Computed values

r²SCAN gives Nb3W2Mo in Cmmm an interband ε2 (0.5 eV) of 50, an interband ε2 (0.75 eV) of 30, an interband ε2 (1 eV) of 26, an interband ε2 (1.25 eV) of 25, an interband ε2 (1.5 eV) of 27 and an interband ε2 (2 eV) of 18.
r²SCAN predicts that AuCaGa2 in Cmcm has a states at the Fermi level of 0.27 per eV per atom.
r²SCAN gives Fe2CoPt3 in Cmmm a shear modulus of 88.5 GPa, a Young's modulus of 234 GPa, a Poisson ratio of 0.32, a density of 15.2 g/cm³, a hydrostatic bulk modulus of 219 GPa and a universal anisotropy index of 1.2.
r²SCAN gives Ba2BiO4 in C2 a formation energy of -2.23 eV/atom.
r²SCAN gives CuIn3Na4O8 in C2/m a nearest neighbours (Cu–O) of 1.90 Å, a nearest neighbours (In–O) of 2.13 Å and a nearest neighbours (Na–O) of 2.21 Å.
r²SCAN predicts that AgAl2GaLa in Imm2 has a field gradient Vzz (La) of 4.68 ×10²¹ V/m², a field gradient's asymmetry (La) of 0.00, a quadrupole coupling size (La) of 23.3 MHz, a highest NQR line (La) of 5.00 MHz, a field gradient Vzz (Ag) of -5.66 ×10²¹ V/m² and a field gradient's asymmetry (Ag) of 0.34.
r²SCAN gives Sc3AlO in P63/mmc a mean interband ε2 from 800 to 2500 nm of 24.
r2SCAN+rVV10 gives CsI8Rb2Th in P2/m a formation energy of -1.48 eV/atom.
r2SCAN+rVV10 predicts that GeS3Te4Y8 in R-3m has a permittivity at 633 nm (ε1) of 0.11 and a permittivity at 633 nm (ε2) of 11.
r²SCAN predicts that MgZrAu2Zn2 in P-3m1 has a volume of 17.6 Å³/atom.
r²SCAN predicts that Ag2TiGeO5 in Cmc21 has a gap slope with pressure of 20.2 meV/GPa, a calculated gap slope with log volume of -1.54 eV, a calculated least direct gap slope with log volume of -1.54 eV and a hydrostatic bulk modulus of 76.2 GPa.
r²SCAN gives As2LaPd2Sr in P-3m1 a band centre from the Fermi level (filled shells, As 4s) of -10.85 eV, an electrons per atom (filled shells, As 4p) of 4.0 and a band centre from the Fermi level (filled shells, As 4p) of -2.67 eV.
r2SCAN+rVV10 predicts that RbInSe2 in C2/c has a distance to the next valence band of 0.00 eV.
r²SCAN gives FeLa4Mg in Immm a states at the Fermi level of 1.03 per eV per atom.
r2SCAN+rVV10 gives FeZr6Cl15 in Im-3m an other spins edge below the valence band top of 0.04 eV and an other spins edge above the conduction band bottom of 1.55 eV.
r²SCAN gives Cu4InLa2Sn3 in P-4m2 a calculated band gap of 0.00 eV.
r²SCAN predicts that In2Pt9Zr in P4/mmm has an interband ε2 (3 eV) of 16 and an interband ε2 (5 eV) of 8.1.
r²SCAN predicts that FeSi-type AuBe has a states at Fermi level with spin-orbit coupling of 0.25 per eV per atom.
r²SCAN gives Ge2Nb2Ru3 in R3m a bulk over shear modulus of 2.37, a longitudinal sound speed of 6.07 km/s, a transverse sound speed of 3.16 km/s, a mean sound speed of 3.53 km/s, a Debye temperature of 419 K and a minimum lattice thermal conductivity of 1.1 W/(m K).
r²SCAN predicts that AtB12Cs3H12 in R-3m has an electron density of states mass of 0.39 m_e, an effective density of conduction states at 300 K of 6.2e+18 per cm³, a distance to the next conduction band of 0.55 eV, a hole mass of 1.6 m_e, a hole density of states mass of 8.2 m_e and an effective density of valence states at 300 K of 5.9e+20 per cm³.
r²SCAN predicts that Ta4MnCo in I422 has an interband ε2 (3 eV) of 20 and an interband ε2 (5 eV) of 11.
r²SCAN gives Ca3MgO4 in P4/mmm a nearest neighbours (Mg–O) of 2.17 Å and a nearest neighbours (Ca–O) of 2.23 Å.
r2SCAN shifted to the HSE06 gap predicts that La5N9Si3 in Cmce has a refractive index at 589 nm (along a) of 2.61, a refractive index at 589 nm (along b) of 2.69 and a refractive index at 589 nm (along c) of 2.62.
r²SCAN predicts that Ca11GaP9 in Iba2 has a mean Bader charge (Ca) of 1.41 e, a mean Bader charge (Ga) of 0.57 e and a mean Bader charge (P) of -1.78 e.